{"compound": "CoLa2O4", "space_group": "I4/mmm, no. 139", "method": "PBE", "mean density of states in a window of roughly ±0.2 eV centred on E_F [states/eV per atom]": 0.407, "electron spin polarization in an energy window around E_F [%]": -63.11, "largest on-site spin moment [μ_B]": 1.533, "lab value": "CoLa2O4 (phase not stated): ordered moment = 2.9 μB (single crystal, for Co, same in both magnetic phases, not corrected for zero-point reduction, neutron diffraction)"}
{"compound": "AlB4N4P", "space_group": "R3m, no. 160", "method": "GFN1-xTB (tight binding)", "mean density of states in a window of roughly ±0.2 eV centred on E_F [states/eV per atom]": 0.046}
{"compound": "ReS10Ta4", "system": "two-dimensional (2D) nanosheet", "method": "PBEsol", "mean density of states in a window of roughly ±0.2 eV centred on E_F [states/eV per atom]": 0.478}
{"compound": "ReSe2SnTe2", "space_group": "Pm, no. 6", "method": "AM05", "mean density of states in a window of roughly ±0.2 eV centred on E_F [states/eV per atom]": 0.470}
{"compound": "NaO6SrTa2", "space_group": "Cmmm, no. 65", "method": "LDA", "mean density of states in a window of roughly ±0.2 eV centred on E_F [states/eV per atom]": 0.169}
{"compound": "MnRuSn4", "space_group": "I422, no. 97", "method": "r2SCAN", "mean density of states in a window of roughly ±0.2 eV centred on E_F [states/eV per atom]": 0.427, "electron spin polarization in an energy window around E_F [%]": -25.14, "largest on-site spin moment [μ_B]": 3.455}
{"compound": "HfTiNbN3", "space_group": "Imm2", "method": "PBE", "mean density of states in a window of roughly ±0.2 eV centred on E_F [states/eV per atom]": 0.360}
{"compound": "Mo2Si4VZr", "space_group": "Pmm2, no. 25", "method": "optB88-vdW", "mean density of states in a window of roughly ±0.2 eV centred on E_F [states/eV per atom]": 0.687}
{"compound": "SiSn", "space_group": "R3m, no. 160", "system": "-0.75% [11-20] uniaxial strain", "method": "LAK", "mean density of states in a window of roughly ±0.2 eV centred on E_F [states/eV per atom]": 0.063, "E_strain [meV atom⁻¹]": 0.468, "uniaxial stress σ (positive in tension) [GPa]": -0.725}
{"compound": "HfN4TaTi2", "space_group": "P2/m, no. 10", "method": "LDA", "mean density of states in a window of roughly ±0.2 eV centred on E_F [states/eV per atom]": 0.432}
{"compound": "FeTaSe4", "system": "sheet, +1.2% uniaxial strain along a shortest lattice vector", "method": "PBEsol", "mean density of states in a window of roughly ±0.2 eV centred on E_F [states/eV per atom]": 0.293}
{"compound": "CrN2Na", "space_group": "I-42d, no. 122", "system": "-1.6% equibiaxial strain in (001)", "method": "PBE", "mean density of states in a window of roughly ±0.2 eV centred on E_F [states/eV per atom]": 0.402, "electron spin polarization in an energy window around E_F [%]": 45.76, "largest on-site spin moment [μ_B]": 1.027, "E_strain [meV atom⁻¹]": 2.257, "⟨σ_∥⟩ (tension positive) [GPa]": -1.542}
{"compound": "Ag2Co", "space_group": "P-3m1, no. 164", "method": "PBEsol", "remark": "not the ground state", "mean density of states in a window of roughly ±0.2 eV centred on E_F [states/eV per atom]": 0.908, "Fermi-surface average of v_F [10⁵ m/s]": 3.693, "electron spin polarization in an energy window around E_F [%]": -68.34, "largest on-site spin moment [μ_B]": 1.732}
{"compound": "GeNbSi3V3", "space_group": "Pm, no. 6", "system": "lattice parameters set to NbTi3Si3Ge values", "method": "PBE", "mean density of states in a window of roughly ±0.2 eV centred on E_F [states/eV per atom]": 0.782}
{"compound": "KInSTe", "space_group": "Pmm2", "method": "revPBE", "mean density of states in a window of roughly ±0.2 eV centred on E_F [states/eV per atom]": 0.070}
{"compound": "Al2CuNi2Ru", "space_group": "P-4m2, no. 115", "system": "20 GPa", "method": "PW91", "mean density of states in a window of roughly ±0.2 eV centred on E_F [states/eV per atom]": 0.734}
{"compound": "AlAuIn2Sb4", "space_group": "P-4m2, no. 115", "method": "PBE", "mean density of states in a window of roughly ±0.2 eV centred on E_F [states/eV per atom]": 0.451}
{"compound": "CdCo3O4", "space_group": "Pm-3m", "method": "PBEsol", "remark": "not the ground state", "mean density of states in a window of roughly ±0.2 eV centred on E_F [states/eV per atom]": 1.590, "electron spin polarization in an energy window around E_F [%]": -87.81, "largest on-site spin moment [μ_B]": 2.579}
{"compound": "AlSbSeTe2", "space_group": "R3m, no. 160", "method": "LDA (VWN)", "remark": "doubtful", "mean density of states in a window of roughly ±0.2 eV centred on E_F [states/eV per atom]": 0.036}
{"compound": "AgAuGa2", "space_group": "Fm-3m, no. 225", "method": "PBEsol+D3(BJ)", "mean density of states in a window of roughly ±0.2 eV centred on E_F [states/eV per atom]": 0.382, "Fermi-surface average of v_F [10⁵ m/s]": 10.67}
{"compound": "hexagonal CW", "system": "lattice parameters set to WN values", "method": "LAK", "mean density of states in a window of roughly ±0.2 eV centred on E_F [states/eV per atom]": 0.096}
{"compound": "Al4Eu", "space_group": "I4/mmm, no. 139", "method": "PBE", "remark": "doubtful", "mean density of states in a window of roughly ±0.2 eV centred on E_F [states/eV per atom]": 0.399, "electron spin polarization in an energy window around E_F [%]": 31.38}
{"compound": "GeNi4Si", "space_group": "P-6m2, no. 187", "method": "PBE", "mean density of states in a window of roughly ±0.2 eV centred on E_F [states/eV per atom]": 0.582}
{"compound": "Si2TiZr", "space_group": "Pmn21, no. 31", "method": "PBE", "mean density of states in a window of roughly ±0.2 eV centred on E_F [states/eV per atom]": 0.309}
{"compound": "BN2Sc", "space_group": "Pmmn, no. 59", "method": "LDA", "mean density of states in a window of roughly ±0.2 eV centred on E_F [states/eV per atom]": 0.162}
{"compound": "RuCo3GeSi3", "space_group": "R3", "method": "LDA", "mean density of states in a window of roughly ±0.2 eV centred on E_F [states/eV per atom]": 0.711, "electron spin polarization in an energy window around E_F [%]": -20.77, "largest on-site spin moment [μ_B]": 0.196}
{"compound": "Se2Te2VW", "system": "two-dimensional (2D) nanosheet, uniaxial Δa/a_0 = +6%, with a the shortest lattice vector", "method": "PBEsol", "mean density of states in a window of roughly ±0.2 eV centred on E_F [states/eV per atom]": 0.555, "uniaxial stress as force per unit width (positive for tension) [N/m]": 2.953}
{"compound": "Hg3PbSeTe3", "space_group": "P4/mmm, no. 123", "system": "3 GPa", "method": "PBE", "remark": "doubtful", "mean density of states in a window of roughly ±0.2 eV centred on E_F [states/eV per atom]": 0.395}
{"compound": "CuPd5P2As2", "space_group": "Fmm2", "system": "+2.4% biaxial strain in the (010) plane", "method": "rev-vdW-DF2", "mean density of states in a window of roughly ±0.2 eV centred on E_F [states/eV per atom]": 0.650}
{"compound": "Cl3Mn2N3Sc2", "space_group": "P-6m2, no. 187", "method": "PBE", "mean density of states in a window of roughly ±0.2 eV centred on E_F [states/eV per atom]": 0.162, "electron spin polarization in an energy window around E_F [%]": 65.04, "largest on-site spin moment [μ_B]": 3.454}
{"compound": "AsBaMnP", "space_group": "I4/mmm, no. 139", "method": "PBEsol", "remark": "doubtful", "mean density of states in a window of roughly ±0.2 eV centred on E_F [states/eV per atom]": 0.413}
{"compound": "SnTiC2", "space_group": "R-3m", "system": "-3.6% biaxial strain in the (0001) plane", "method": "PW91", "mean density of states in a window of roughly ±0.2 eV centred on E_F [states/eV per atom]": 0.240, "Fermi-surface average of v_F [10⁵ m/s]": 5.140}